Calculations on a surface Hf atom (bonded to 6 O, and to F of the adsorbate; 1.0 Å below the adsorbate-free surface's top heavy atom) beside reacted SiF4 (split into F3Si (on Hf and O) and F (on Hf)) on bare monoclinic HfO2(001) (coverage 0.95 per nm²) with PBEsol ΔSCF on r2SCAN+rVV10 geometries (remark: its lab check passed, but had no case like this; the surface is metastable, as it has a lower form; other products may be lower; less sure for a transition metal in a compound) yield a hafnium 4f7/2 core-electron binding energy shift (ΔCEBE) from the same level in the substrate of 0.00 eV.